First-principles data

monoclinic ZrO$_{2}$, Cr in an interstitial position by DD-RSH-CAM → distance from the Cr atom to its nearest neighbour, O (charge +4) 1.79 Å, distance from the Cr atom to its nearest neighbour, O (charge +3) 1.89 Å, distance from the Cr atom to its nearest neighbour, O (charge +2) 1.94 Å, distance from the Cr atom to its nearest neighbour, O (charge +1) 1.97 Å, distance from the Cr atom to its nearest neighbour, O (charge 0) 1.97 Å, distance from the Cr atom to its nearest neighbour, O (charge -1) 1.99 Å
m-HfO$_{2}$, Cr replacing Hf by DD-RSH-CAM → distance from the Cr atom to its nearest neighbour, O (charge +1) 1.81 Å, displacement of the Cr atom from the lattice site (charge +1) 0.33 Å, distance from the Cr atom to its nearest neighbour, O (charge 0) 1.78 Å, displacement of the Cr atom from the lattice site (charge 0) 0.27 Å, distance from the Cr atom to its nearest neighbour, O (charge -1) 1.91 Å, displacement of the Cr atom from the lattice site (charge -1) 0.26 Å